First-principles data

## vacancy-ordered double perovskite Br₆Rb₂Sn, (111) facet, 18.4-Å-thick slab
r²SCAN results
average distance from each atom to its closest neighbor: 2.865 Å
slab thickness d between the centres of the outermost atoms: 15.46 Å
closest atom–atom distance: 2.612 Å

## MgZnO2 (P3m1), (11-20) surface, 6.6 Å film
PBE results
average distance from each atom to its closest neighbor: 1.928 Å
slab thickness d between the centres of the outermost atoms: 5.036 Å
closest atom–atom distance: 1.888 Å

## Ni3Sn2Sb2 (C2/m), (001) surface, 10.2 Å film
PBEsol results
average distance from each atom to its closest neighbor: 2.542 Å
slab thickness d between the centres of the outermost atoms: 8.324 Å
closest atom–atom distance: 2.446 Å

## CSiTi₂ (Imm2), (100) facet, 8.8-Å-thick slab
PBEsol results
average distance from each atom to its closest neighbor: 2.087 Å
slab thickness d between the centres of the outermost atoms: 7.804 Å
closest atom–atom distance: 1.904 Å

## Cl₂INa₃ (P3̄m1), (101̄0) facet, 11.0-Å-thick slab
PBE results
average distance from each atom to its closest neighbor: 2.741 Å
slab thickness d between the centres of the outermost atoms: 9.148 Å
closest atom–atom distance: 2.618 Å

## VSn3S8 (P-3m1)
PBE+D3(BJ) results
remark: doubtful: the cell's symmetry or starting geometry may have kept it from a lower structure
average distance from each atom to its closest neighbor: 2.477 Å

## double perovskite MoNiO₆Sr₂ (I4/m), (100) facet, 8.4-Å-thick slab
PBE results
remark: not the ground state
average distance from each atom to its closest neighbor: 1.990 Å
slab thickness d between the centres of the outermost atoms: 8.196 Å
closest atom–atom distance: 1.759 Å

## BiInSe₃ (R3m), two-dimensional (2D) nanosheet, 2 ML
PBE+D3(BJ) results
average distance from each atom to its closest neighbor: 2.799 Å
geometric thickness (center to center of the outermost atoms): 16.05 Å
mean interlayer spacing ⟨d⟩: 9.361 Å

## hcp Ni (P63/mmc), (0001) surface, 4.1 Å film
PBE results
average distance from each atom to its closest neighbor: 2.446 Å
slab thickness d between the centres of the outermost atoms: 1.981 Å
closest atom–atom distance: 2.446 Å

## hexagonal NiS, (112̄0) facet, 3.4-Å-thick slab
r²SCAN results
average distance from each atom to its closest neighbor: 2.211 Å
slab thickness d between the centres of the outermost atoms: 2.004 Å
closest atom–atom distance: 2.211 Å

## AgCu₂Sn (Pmn2₁), (100) facet, 4.4-Å-thick slab
PBEsol results
average distance from each atom to its closest neighbor: 2.617 Å
slab thickness d between the centres of the outermost atoms: 2.660 Å
closest atom–atom distance: 2.533 Å

## NbS (P6̄m2), (112̄0) facet, 6.5-Å-thick slab
r²SCAN results
average distance from each atom to its closest neighbor: 2.460 Å
slab thickness d between the centres of the outermost atoms: 5.230 Å
closest atom–atom distance: 2.411 Å

## ordered PbSe₀.₂₅S₀.₇₅, two-dimensional (2D) nanosheet
PBEsol results
average distance from each atom to its closest neighbor: 2.698 Å
geometric thickness (center to center of the outermost atoms): 2.797 Å
a-axis length: 5.962 Å
average distance from Se to its 5 nearest neighbors: 2.944 Å
average distance from S to its 5 nearest neighbors: 2.919 Å

## MoSe₄Ta (Cm), two-dimensional (2D) nanosheet, 2 ML
PBE+D3(BJ) results
average distance from each atom to its closest neighbor: 2.556 Å
geometric thickness (center to center of the outermost atoms): 9.616 Å
mean interlayer spacing ⟨d⟩: 6.245 Å

## L10 FeNi, (110) facet, 5.3-Å-thick slab
PBEsol results
average distance from each atom to its closest neighbor: 2.442 Å
slab thickness d between the centres of the outermost atoms: 3.458 Å
closest atom–atom distance: 2.431 Å

## CoMnTi₂ (P4/mmm), (110) facet, 6.3-Å-thick slab
PBE results
average distance from each atom to its closest neighbor: 2.517 Å
slab thickness d between the centres of the outermost atoms: 4.281 Å
closest atom–atom distance: 2.424 Å

## Sb3GaS4Te2, sheet
PBEsol results
average distance from each atom to its closest neighbor: 2.600 Å
geometric thickness (center to center of the outermost atoms): 6.173 Å
a-axis length: 3.888 Å
lattice parameter b: 7.166 Å
average distance from S to its 3 nearest neighbors: 2.650 Å

## N₂ScY (P4/mmm), (110) facet, 9.4-Å-thick slab
PBEsol results
average distance from each atom to its closest neighbor: 2.229 Å
slab thickness d between the centres of the outermost atoms: 7.132 Å
closest atom–atom distance: 2.114 Å

## NbMoN2 (P3m1), (11-20) surface, 7.3 Å film
PBE results
average distance from each atom to its closest neighbor: 2.103 Å
slab thickness d between the centres of the outermost atoms: 5.780 Å
closest atom–atom distance: 2.008 Å

## Ag₂Li (P3̄m1), (0001) facet, 6.8-Å-thick slab
PBE results
average distance from each atom to its closest neighbor: 2.732 Å
slab thickness d between the centres of the outermost atoms: 4.294 Å
closest atom–atom distance: 2.732 Å

## Si₄TiV (Amm2), (010) facet, 5.2-Å-thick slab
PBE results
average distance from each atom to its closest neighbor: 2.476 Å
slab thickness d between the centres of the outermost atoms: 3.840 Å
closest atom–atom distance: 2.407 Å

## CrB-type GeY, (010) facet, 5.4-Å-thick slab
PBE results
average distance from each atom to its closest neighbor: 2.888 Å
slab thickness d between the centres of the outermost atoms: 2.778 Å
closest atom–atom distance: 2.831 Å

## Ge₂NiPd (Pmn2₁), (100) facet, 8.8-Å-thick slab
PBE results
average distance from each atom to its closest neighbor: 2.404 Å
slab thickness d between the centres of the outermost atoms: 6.959 Å
closest atom–atom distance: 2.306 Å

## AuNiSb₂ (P3̄m1), (112̄0) facet, 8.4-Å-thick slab
PBE results
average distance from each atom to its closest neighbor: 2.595 Å
slab thickness d between the centres of the outermost atoms: 6.319 Å
closest atom–atom distance: 2.527 Å

## As₂Ga₃Sb (P3m1), (112̄0) facet, 10.4-Å-thick slab
PBE results
average distance from each atom to its closest neighbor: 2.509 Å
slab thickness d between the centres of the outermost atoms: 9.329 Å
closest atom–atom distance: 2.452 Å

## CuNi (C2/m), (100) facet, 12.1-Å-thick slab
PBEsol results
average distance from each atom to its closest neighbor: 2.433 Å
slab thickness d between the centres of the outermost atoms: 10.19 Å
closest atom–atom distance: 2.396 Å

## C₂TaTi (R3̄m), (112̄0) facet, 6.2-Å-thick slab
PBE results
average distance from each atom to its closest neighbor: 2.086 Å
slab thickness d between the centres of the outermost atoms: 4.639 Å
closest atom–atom distance: 2.051 Å

## C14 Al₂Hf, (101̄0) facet, 9.0-Å-thick slab
r²SCAN results
average distance from each atom to its closest neighbor: 2.713 Å
slab thickness d between the centres of the outermost atoms: 7.985 Å
closest atom–atom distance: 2.460 Å

## orthorhombic GeNi (Pnma), (100) facet, 8.0-Å-thick slab
PBEsol results
average distance from each atom to its closest neighbor: 2.349 Å
slab thickness d between the centres of the outermost atoms: 7.203 Å
closest atom–atom distance: 2.310 Å

## Fe₂KS₃ (Cmcm), (110) facet, 13.3-Å-thick slab
PBEsol results
remark: doubtful
average distance from each atom to its closest neighbor: 2.283 Å
slab thickness d between the centres of the outermost atoms: 11.95 Å
closest atom–atom distance: 2.090 Å

## CaF2-type FeSi₂, (111) facet, 15.6-Å-thick slab
PBE results
average distance from each atom to its closest neighbor: 2.309 Å
slab thickness d between the centres of the outermost atoms: 13.57 Å
closest atom–atom distance: 2.276 Å

## MoS₂Te₂W (Cm), two-dimensional (2D) nanosheet, thickness 1 layer
PBE+D3(BJ) results
average distance from each atom to its closest neighbor: 2.513 Å
geometric thickness (center to center of the outermost atoms): 3.402 Å
a-axis length: 3.323 Å
lattice parameter b: 5.759 Å